Computed values

With PBEsol+SOC, we obtain for rhombohedral ZrMoTiTe₆ (R3, No. 146) (remark: doubtful: it includes the strain energy of another functional's geometry) an energy of mixing from Mo2TiTe6 and Zr2TiTe6 in the R-3 structure of 34.88 meV/atom.